Computed values

Crystal & Symmetry & Functional & Atomic volume [Å^3/atom] \\
\hline
InBi2Te & P-3m1, #164 & r²SCAN+rVV10 & 36.5 \\